Computed values

| Compound | Space group | Case | Functional | Result |
|---|---|---|---|---|
| GaMn₂Si | Immm | - | HSE06 | calculated band gap 0.00 eV |
| In3AlP2As2 | Amm2 | +1.5% uniaxial strain along [001], other dimensions held | PBEsol | E_strain 1.632 meV per atom; σ (uniaxial, tension positive) 1.369 GPa |
| cubic F₆MgZr | - | - | PBEsol | calculated band gap 6.94 eV |
| AuN₂Te | P-1 | - | HSE06+D3(BJ) | G_VRH 4.90 GPa; Young's modulus (Voigt–Reuss–Hill average) 12.79 GPa; Poisson's ratio from the Hill-averaged bulk and shear moduli 0.305 |